First-principles data

tetragonal FeCoZnCuS4 (space group I-4) by r2SCAN+rVV10 -> formation energy -0.61 eV/atom
monoclinic PbTlOI (space group C2/m) by r2SCAN+rVV10 -> formation energy -0.99 eV/atom
orthorhombic Nb3N4 (space group Cmcm) by r²SCAN -> formation energy -1.20 eV/atom
spinel Co3Se4 by r²SCAN -> formation energy -0.34 eV/atom; vs measured: Co0.75Se (alloy, γ): formation enthalpy -71.4 kJ/mol, or -0.423 eV/atom (873 K result recalculated to 298 K with estimated heat capacity, isopiestic vapour pressure)
ZrTi2Co (space group P4/mmm) by r²SCAN -> formation energy -0.14 eV/atom
Sr4CaSi2 (space group P63/mmc) by r²SCAN -> formation energy -0.30 eV/atom
ZrNiAg2 (space group Cmcm) by r²SCAN -> formation energy -0.04 eV/atom
tetragonal GaNaS2 (space group I-42d) by r²SCAN -> formation energy -1.14 eV/atom
triclinic TaSc2S5 (space group P-1) by r2SCAN+rVV10 -> formation energy -1.80 eV/atom
monoclinic CoMnGe2 (space group P21/m) by r²SCAN -> formation energy -0.12 eV/atom
orthorhombic TiSc2O5 (space group Cmc21) by r2SCAN+U -> formation energy -3.71 eV/atom
BiCu(CO3)2 (space group P-1) by r2SCAN+rVV10 -> formation energy -1.21 eV/atom
orthorhombic InPd4Mn3 (space group Pmma) by r²SCAN -> formation energy -0.51 eV/atom
orthorhombic Cu2LaO3 (space group Cmmm) by r2SCAN+U -> formation energy -1.83 eV/atom
tetragonal CrMn7O8 (space group P42/mmc) by r2SCAN+U -> formation energy -1.94 eV/atom
Hf3V8Cr (space group P-4m2) by r²SCAN -> formation energy 0.08 eV/atom